rev-vdW-DF2//r2SCAN+rVV10 predicts that the reaction MoCl5 → MoCl4* + Cl* at a full inhibitor layer of aniline (bound by aniline → C6H6N* + ½ H2; 4.0 per nm²) on Ru(0001) surface covered by a quarter monolayer of oxygen on hcp sites in a (2×2) pattern (1.76 nm² supercell) (remark: not checked against measurements; the top may be a constrained point on the way into the layer) has a saddle-point energy relative to the isolated reactants of -0.55 eV and an inhibitor-induced shift in transition-state energy (inhibited minus uninhibited surface, each at its best site) of 2.94 eV.

transition-state theory on optB88-vdW//r2SCAN+rVV10 predicts that trimethylgallium adsorbed on a full inhibitor layer of aniline (bound by aniline → C6H6N* + ½ H2; 4.5 per nm²), less one molecule per cell, on clean TiN (100) facet (lateral cell area 1.78 nm², under 10 Pa of gas) (remark: not checked against measurements; with estimated vibrations) has a log10 θ_mol,eq (fractional, non-reactive) at 250 °C of -4.1.